Simulation summary

Within r2SCAN+rVV10, a P(Te) center in SnSiTe in P4/nmm (on 1 of 8 sublattice sites) is found to have a lattice constant a of 3.695 Å, a lattice constant c of 10.75 Å, a mean distance from the doped site to its 4 nearest neighbours of 2.713 Å and a change in volume per atom of -2.131 %. Within DFT (PBEsol), CaTaO3 in Pm-3m is found to have a lattice constant a of 3.987 Å.